Within LAK on r2SCAN geometries, a metal with a share of the trapped electrons at an O vacancy holding one H (charge -1; with two electrons trapped on metals) in amorphous Ga-Zn-O with Ga:Zn = 1:5 (remark: such values missed their lab check; a learned potential made the glass; some sites may ionize in a larger cell; some sites aren't minima in HSE06; most sites are probably less stable than at charge +1) is found to have a mean abs(C_Q) of ⁶⁷Zn over 19 sites coordinated by 3 O of 18.9 MHz. Within PBEsol, a single Co adatom on Mo-substituted Al(111) (Mo in 1/4 of the top layer) (remark: the same calculation in r2SCAN+rVV10 missed its lab check on metal adatoms; functionals disagree on its spin; the added element's arrangement is assumed; one such structure, met by chance) is found to have an adsorption energy from the free atom, once it has entered or rearranged the surface of -5.817 eV. Within PBEsol on r2SCAN geometries, Si diffusion by exchange with a vacancy in Nb₄N₃ (space group I4/mmm, tetragonal) (on Nb's site, paired with a vacancy of Nb) (remark: the same calculation in r2SCAN missed its lab check) is found to have an activation energy of diffusion at a fixed vacancy concentration of 3.38 eV. The reaction WF6 → WF5* + F* (dissociative adsorption) on unpassivated GaAs(110) surface (1.35 nm² cell) was studied in r2SCAN+rVV10, where its q_B(reacting Ga, TS) equals 1.09 e, its q_B(reacting As, TS) equals -0.66 e, its q_B(reacting W, TS) equals 3.04 e and its q_B(reacting F, TS) equals -0.75 e. Within r2SCAN, Au on Al's site at the Sb core of the 90° Shockley partial in AlSb (space group F-43m) (Burgers vector 1/6⟨112⟩, line along ⟨110⟩, glide plane (111), core structure: glide set, with the double-period reconstruction, one defect per 17.5 Å of line) (remark: not checked against measurements; includes the potential of a charged line, which depends on the cell) is found to have a charge transition level ε(-1/-2) at the dislocation core, relative to the bulk VBM of 0.54 eV. Within r2SCAN, an O atom (bonded to 3 In and 1 Zn; 3.80 Å from the defect) at an O vacancy with one H 2.5 Å away (charge -1; as H on metal; the missing O was bonded to 4 In; the metals nearest to the vacant site are In at 1.9 Å, In at 2.0 Å, In at 2.5 Å, In at 2.7 Å and Ga at 3.6 Å) in underdense amorphous InGaZnO₄ of density 5.53 g/cm³ (remark: not checked against measurements; a learned potential made the glass; metals trap two of the electrons, and in HSE06 such forms are almost never as stable as charge +1; includes a lasting rearrangement of the glass; without the cell's charged background, about 0.2 eV higher per unit of positive charge; with the core hole its sign may differ) is found to have an initial-state oxygen 1s core-electron binding energy minus its mean value in the film without defects of -0.37 eV and a change in the atom's initial-state O 1s binding energy on introducing the defect of 0.00 eV. layered hexagonal (held flat) AlN with Zn on 16.7% of the cation sites and Si on 16.7% of the cation sites (clamped to the wurtzite phase's (0001) plane at -3% biaxial strain, one quasi-random Al32Zn8Si8N48 cell) was studied in LDA (remark: not checked against measurements), where its a equals 2.987 angstrom and its cell length c equals 5.045 angstrom. Within PBEsol ΔSCF on r2SCAN+rVV10 geometries, a C atom (in C5H7O2; bonded to 3 H and C; one of 2 alike) of reacted acetylacetone (enol) (split into C5H7O2 (on C and Si) and H (on C)) on bare 4H-SiC(112̄0) (coverage 0.93 per nm²) (remark: not checked against measurements; other products may be lower) is found to have a core-level C 1s binding-energy shift relative to C bonded to 3 H and C in gaseous Hacac, a mean over 2 such atoms of -1.09 eV. Interstitial H in cubic BAs (space group F-43m) (net spin 1 μB at charge 0 and 0 μB at charge -1, in a metastable form at charge -1) was studied in DD-r2SCAN (remark: such values missed their lab check), where its vertical luminescence energy for conduction-band electron capture, initial defect charge 0 equals 0.21 eV, its vertical photoionization energy for electron emission from charge state -1 equals 0.51 eV, its vertical transition energy for radiative hole capture, initial charge state -1 equals 1.38 eV and its optical ionization energy (vertical) for hole detrapping from charge 0 equals 1.67 eV. Within PW6B95-D3(BJ)//ωB97X-D3(BJ), the vapor-phase conversion of Pt(PF₃)₃ into PtHI(PF₃)₃ via HI oxidative addition (remark: the same calculation in ωB97M-V missed its lab check on activation energies; a lower saddle may exist; part of the path wasn't followed, so the barrier may be higher) is found to have an enthalpy barrier at 298 K for the singlet channel relative to the free reactants of -13.9 kJ/mol. the Ru-decorated Σ3(112)/[11̄0] STGB in fcc-Ir (substituting for Ir, 1.38 solute atoms per nm²) was studied in r2SCAN + Landauer transport (remark: this method missed its lab check on pure metals' clean boundaries; the solute hardly binds there; the solute's site lies off the boundary plane; may not be converged), where its RA_doped − RA_clean equals 0.014 fΩ m², its areal resistance equals 0.588 fΩ m², its R̄ equals 54.0 % and its area-normalised Landauer conductance, G/A equals 0.9177 ×10¹⁵ S/m². the aqueous cleavage of the Si-O bond of Si(NH2)(OH)2-OSiH3 (a cluster model of silicon oxynitride) by water (helped by NH3) (3 further explicit waters, etchant at 1 mol/L, associative path) was studied in ωB97M-V/C-PCM//B3LYP-D4 (remark: this method missed its lab check; the change with temperature is unreliable; probably overstates the barrier, as another protonated group would leave first), where its log10 of the reaction rate per bond in 1/s from the Eyring equation at 80 °C with 1 M etchant equals 0.4. The reaction O-SiMe2Cl* + H2O → O-SiMe2(OH)* + HCl (co-reactant's ligand exchange; following O-H* + SiMe2Cl2 → O-SiMe2Cl* + HCl; the grafted Si is bonded to one O of the surface) on a-SiO₂ surface with an areal OH density of 4.1 × 10¹⁴ cm⁻² (1.45 nm² cell) was studied in RPBE//r2SCAN+rVV10 (remark: r2SCAN+rVV10 missed its lab check on barriers; one patch of a glass that a learned potential made), where its energy barrier relative to the adsorbed reactants equals 1.21 eV, its saddle-point energy relative to the reactant asymptote equals 0.96 eV and its E_a,rev (from adsorbed products) equals 1.13 eV. Within HSE06, the C_O–Ca_Al pair in α-Al₂O₃ (space group R3̄c, rhombohedral) (in its lowest form at each charge) (remark: the supercell may bias an open shell's anisotropy; its two charges lie on unlike sites or axes; not checked against measurements) is found to have a defect level E(+1/-1) − E_v, hydrostatic strain with ΔV/V₀ = -1.5% of 3.905 eV, a defect level E(+1/-1) − E_v, hydrostatic strain with ΔV/V₀ = +1.5% of 3.919 eV, an ε(+1/-1) − E_VBM at -2% biaxial (001) strain of 4.016 eV, an ε(+1/-1) − E_VBM at +2% biaxial (001) strain of 3.609 eV, a Fermi level above E_V at which the stable charge state changes between +1 and -1, for the lowest-energy defect orientation at -1% strain under uniaxial stress along [100] of 3.920 eV and a Fermi level above E_V at which the stable charge state changes between +1 and -1, for the lowest-energy defect orientation at +1% strain under uniaxial stress along [100] of 3.855 eV. Within optB88-vdW//rev-vdW-DF2, SiH₂F₂(a) → SiHF₂(a) + H(a) on the Si-terminated (110) face of Mo₅Si₃ (remark: the same calculation in rev-vdW-DF2 missed its lab check; the barrier may be too low, as DFT didn't follow the whole path; it probably has a faster way to split) is found to have a forward barrier E_a,fwd, referenced to the adsorbed reactant of 0.03 eV and an energy of the activated complex relative to the reactant in the gas phase of -1.07 eV. Within HSE06 on r2SCAN+rVV10 geometries, vacancy-compensated, anion-doped Pca2₁ HfO₂ with N on 3.12% of anion sites and 1.56% of O sites empty ((111) film at 0% biaxial strain, Hf32O61N2 cell, lowest unconstrained path found for polarization reversal in 32 formula units) is found to have a calculated VBM–CBM gap (at the transition state) of 4.85 eV.